r2SCAN+rVV10 predicts that NaOH·2H<sub>2</sub>O (Pmm2) has a ΔE<sub>f</sub> of -1.20 eV/atom.